First-principles data

Calculations on a neutral vacant oxygen site (Va_{O}) (site 7 of 7) in ThTa2O7 (P-1) (relative to the pure elements, supercell of 40 atoms) with r2SCAN+D3(BJ)-ATM (remark: doubtful: it includes the strain energy of another functional's geometry) yield a formation energy of 5.73 eV. With HSE06 hybrid DFT, we obtain for a neutral vacant palladium site (Va_{Pd}) (next to 3 Mg, 7 Pd and 2 Sb) in MgPd4Sb (C2/m) (relative to the pure elements, supercell of 36 atoms) (remark: doubtful: it includes the strain energy of another functional's geometry) a formation energy of 0.93 eV. With PET-OMAD-S (machine-learned potential), we obtain for the neutral carbon interstitial (C_{i}) in Zr3B4 (Immm) (35-site supercell, μ_B at the B-rich limit) a formation energy of 0.13 eV. With BEEF-vdW, we obtain for a neutral tin antisite on the copper site (Sn_{Cu}) in Cu4Zn8Sn (C2/m) (relative to the pure elements, supercell of 26 atoms) (remark: doubtful: it includes the strain energy of another functional's geometry) a formation energy of 2.30 eV. With PET-MAD-S 1.6 (machine-learned potential), we obtain for a neutral platinum antisite on the zinc site (Pt_{Zn}) (9-fold site) in Y2PtZn5 (P2_1/m) (relative to the pure elements, supercell of 32 atoms) a formation energy of -1.05 eV. With MACE-MPA-0 (machine-learned potential), we obtain for neutral interstitial selenium (Se_{i}) in PtSSe (P3m1) (relative to the pure elements, supercell of 36 atoms) (remark: doubtful: it includes the strain energy of another functional's geometry) a formation energy of 2.20 eV. With MACE-MPA-0 (machine-learned potential), we obtain for the neutral oxygen interstitial (O_{i}) in Ca2N (R-3m) (36-site supercell, μ_N at the N-rich limit) a formation energy of -4.97 eV. Calculations on a neutral vacant sulfur site (Va_{S}) in Mg2STe (R3m) (relative to the pure elements, supercell of 64 atoms) with DFT (PBEsol) yield a formation energy of 4.18 eV. Calculations on a neutral vacant tin site (Va_{Sn}) (site 3 of 3) in HfSn3O8 (Cm) (relative to the pure elements, supercell of 36 atoms) with DFT (PBEsol) yield a formation energy of 11.77 eV. Calculations on a neutral Cd-on-Sn antisite in Pb3CdSn2S6 (P-1) (36-atom cell, from the pure elements) with AM05 (remark: doubtful: it includes the strain energy of another functional's geometry) yield a formation energy of -0.12 eV. With r2SCAN+rVV10, we obtain for a neutral tin antisite on the platinum site (Sn_{Pt}) (site 2 of 3) in SnPt3S4Se4 (P3m1) (relative to the pure elements, supercell of 36 atoms) (remark: doubtful: it includes the strain energy of another functional's geometry) a formation energy of -0.04 eV. Calculations on neutral interstitial copper (Cu_{i}) in PdAu3Cu2In3 (P-62m) (relative to the pure elements, supercell of 27 atoms) with DFT (PBEsol) (remark: doubtful) yield a formation energy of 0.61 eV. Calculations on a neutral vacant gallium site (Va_{Ga}) in VCuGa2 (P4/mmm) (relative to the pure elements, supercell of 32 atoms) with DFT (PBEsol) (remark: doubtful) yield a formation energy of 1.80 eV. Calculations on a neutral nickel antisite on the platinum site (Ni_{Pt}) (next to 6 Ni and 6 Pt) in CoPt4Ni3 (C2/m) (relative to the pure elements, supercell of 24 atoms) with HSE06 hybrid DFT (remark: doubtful: it includes the strain energy of another functional's geometry) yield a formation energy of 0.18 eV. Calculations on a neutral vacant molybdenum site (Va_{Mo}) (site 1 of 2) in NbMo5Pt2 (P-4m2) (relative to the pure elements, supercell of 32 atoms) with DFT (PBEsol) yield a formation energy of 1.93 eV. With HSE06 hybrid DFT, we obtain for a neutral vacant tin site (Va_{Sn}) (site 1 of 2) in Pb3CdSn2Te6 (Pm) (relative to the pure elements, supercell of 24 atoms) (remark: doubtful: it includes the strain energy of another functional's geometry) a formation energy of 0.97 eV. With r2SCAN+rVV10, we obtain for a neutral vacant cadmium site (Va_{Cd}) (site 2 of 2) in Cd3S2Se (Immm) (relative to the pure elements, supercell of 30 atoms) (remark: doubtful: it includes the strain energy of another functional's geometry) a formation energy of 3.10 eV. With GAM, we obtain for a neutral vacant rhodium site (Va_{Rh}) (site 2 of 4) in Sc3Rh7P4 (C2/m) (relative to the pure elements, supercell of 28 atoms) (remark: doubtful: it includes the strain energy of another functional's geometry) a formation energy of 2.55 eV. Calculations on a neutral vacant tellurium site (Va_{Te}) (next to 2 Cd and 2 Zn) in Cd5ZnSe4Te2 (Cm) (relative to the pure elements, supercell of 36 atoms) with SOGGA (remark: doubtful: it includes the strain energy of another functional's geometry) yield a formation energy of 2.65 eV. With r2SCAN+rVV10, we obtain for a neutral vacant germanium site (Va_{Ge}) in La5Co2Ge (Fmmm) (relative to the pure elements, supercell of 32 atoms) a formation energy of 2.69 eV. With HSE06 hybrid DFT, we obtain for a neutral vacant oxygen site (Va_{O}) (6-fold site) in Li2MgTiO4 (I-4m2) (relative to the pure elements, supercell of 40 atoms) (remark: doubtful: it includes the strain energy of another functional's geometry) a formation energy of 6.23 eV. Calculations on a neutral Ru vacancy (site 2 of 2) in Ru (R-3m) (36-atom cell, from the pure elements) with HSE06 hybrid DFT (remark: doubtful: it includes the strain energy of another functional's geometry) yield a formation energy of 3.13 eV. Calculations on a neutral gallium antisite on the magnesium site (Ga_{Mg}) in Ba2Mg2Ga (C2/c) (relative to the pure elements, supercell of 40 atoms) with HSE06 hybrid DFT (remark: doubtful: it includes the strain energy of another functional's geometry) yield a formation energy of -0.62 eV. Calculations on a neutral vacant selenium site (Va_{Se}) in CsHSe (R3m) (relative to the pure elements, supercell of 36 atoms) with HSE06 hybrid DFT yield a formation energy of 2.34 eV. Calculations on a neutral vacant zinc site (Va_{Zn}) (site 5 of 6) in MgZn6Te7 (R3m) (relative to the pure elements, supercell of 42 atoms) with r2SCAN+SOC (remark: doubtful: it includes the strain energy of another functional's geometry) yield a formation energy of 2.47 eV. Calculations on a neutral vacant zirconium site (Va_{Zr}) in Zr4TiN5 (I4/m) (relative to the pure elements, supercell of 30 atoms) with r2SCAN meta-GGA (remark: doubtful) yield a formation energy of 2.49 eV. Calculations on a neutral Lu-on-Ba antisite (site 2 of 2) in Ba2LuInSe5 (P21) (36-atom cell, from the pure elements) with r2SCAN meta-GGA yield a formation energy of 2.14 eV. With DFT-LDA, we obtain for a neutral vacant aluminum site (Va_{Al}) (site 4 of 4) in Al6As5Sb (R3) (relative to the pure elements, supercell of 48 atoms) (remark: doubtful: it includes the strain energy of another functional's geometry) a formation energy of 4.26 eV. With OFR2, we obtain for a neutral gold antisite on the calcium site (Au_{Ca}) in Ca2AuCuP2 (P-6m2) (relative to the pure elements, supercell of 24 atoms) (remark: doubtful: it includes the strain energy of another functional's geometry) a formation energy of 3.30 eV. Calculations on a neutral Ag vacancy (site 1 of 3) in Ba4Ag3Ga (Pmm2) (32-atom cell, from the pure elements) with HSE06 hybrid DFT (remark: doubtful: it includes the strain energy of another functional's geometry) yield a formation energy of 0.64 eV. Calculations on a neutral vacant titanium site (Va_{Ti}) (site 1 of 2) in Ti4SnBiN2 (P-6m2) (relative to the pure elements, supercell of 32 atoms) with r2SCAN meta-GGA (remark: doubtful) yield a formation energy of 1.68 eV. With PET-MAD-S 1.6 (machine-learned potential), we obtain for a neutral Al vacancy (next to 6 Al, 2 Pd and 6 Ru) in Ru3PdAl4 (Pmmm) (32-atom cell, from the pure elements) a formation energy of 4.31 eV.